monoclinic LiN3 (lithium azide) [#12] / HSE06 hybrid DFT / calculated E_g^dir 5.51 eV
hexagonal BaHgO2 [#194] / HSE06 hybrid DFT / calculated E_g^dir 3.98 eV